First-principles data

1. Pt4Bi3Sb5 (R3): DFT-PBE V/N 25 Å^3/atom
2. TaNb2C3 (I4/mmm), (001) slab, film 13.4 angstroms in thickness: MACE-MPA-0 (machine-learned potential) γ_surf 1.7 J m-2
3. InGaNAs (P3m1): DFT-r2SCAN electronic density of states near the Fermi level (within about 0.2 eV) 0.090 states/eV per atom
4. FeSb2 (iron diantimonide) (Pnnm), (001) slab, film 7.8 angstroms in thickness: PET-OMat-S (machine-learned potential) γ_surf 0.9 J m-2